DFT results

At the MACE-MPA-0 (machine-learned potential) level, ordered Sn<sub>0.125</sub>Si<sub>0.375</sub>Ge<sub>0.5</sub> (P-4m2) shows a volume per atom of 23.3 A^3/atom.
According to PBEsol, RbKMg<sub>2</sub>F<sub>6</sub> (P4/mmm) has a crystallographic density D<sub>x</sub> of 3.649 g cm⁻³, an average nearest-neighbor distance ⟨d<sub>NN</sub>⟩ of 2.173 Å, a unit-cell parameter a of 4.028 Å, a c lattice constant of 8.055 Å and an average nearest-neighbor distance at the 6-coordinate Mg site of 2.014 Å.
According to PBE+D3(BJ), InAlPSb (P3m1) (remark: without LO-TO splitting) has a highest Γ-point phonon frequency of 409 cm⁻¹.
At the PET-OMAD-S (machine-learned potential) level, cubic zirconium oxysulfide (+0.75% biaxial strain in the (001) plane) shows a strain energy of 1.060 meV/atom and a direction-averaged in-plane stress σ<sub>ip</sub> (positive for tension) of 1.497 GPa.
At the rigid-ion Morse (force field) level, ordered Sn<sub>0.25</sub>Si<sub>0.75</sub>O<sub>2</sub> (Pmmm) (+2% biaxial strain in the (001) plane) shows a strain energy of 14.99 meV/atom and a direction-averaged in-plane stress σ<sub>ip</sub> (positive for tension) of 12.53 GPa.
According to PET-OMat-S (machine-learned potential), WTa6 (Fmmm) has a volume per atom of 17.9 A^3/atom.
At the PBE level, SnSi<sub>5</sub>Ge<sub>6</sub> (Cm) shows a shortest bond length from Sn to its first coordination sphere of 2.596 Å and a longest Sn–X distance (X = first-shell neighbor) of 2.644 Å.
At the PBE level, BiGaO<sub>2</sub>Te (I4mm) shows a formation energy of -0.81 eV/atom.
According to LDA, MnTiO<sub>2</sub>Br<sub>2</sub> (Pmm2) has a largest local spin magnetic moment μ<sub>spin</sub> of 4.560 Bohr magnetons.
At the PBEsol level, CsAu (Pm-3m) (-1.5% uniaxial strain along [111]) shows an electron band mass of 0.19 m0.
At the PBE level, InCu<sub>7</sub>O<sub>4</sub> (P2/m) (-1.5% biaxial strain in the (100) plane) (remark: doubtful) shows a hole effective mass (harmonic mean over directions) of 1.113 m0.
According to r2SCAN, CdMg<sub>3</sub>S<sub>3</sub>Te (P3m1) (+2% biaxial strain in the (0001) plane) has a strain perpendicular to the (0001) plane of -1.796 %.